1. RhIrO4 (Cmmm), V substituting for Rh, 1 in 4: DFT (PBEsol) ΔE_sub -4.54 eV